Calculated properties

reaction Ni(CH2CHCH2)(Cp)* → Ni(CH2CHCH)(Cp)* + H* on Ni-terminated δ-Ni2Si(100) (axes b < a < c) precovered with 3.8 Cl per nm², supercell area of 1.05 nm² / harmonic transition-state theory on RPBE//rev-vdW-DF2 (remark: the barrier may be too high, as the path starts above the reactants' lowest state; the layer rearranges into a higher form than its reference, and a lower one may exist; may be too fast, as any rise to the separated fragments isn't counted) / log10 of the probability of reaction per impinging gas molecule at 300 °C, provided the layer does not block it -9.0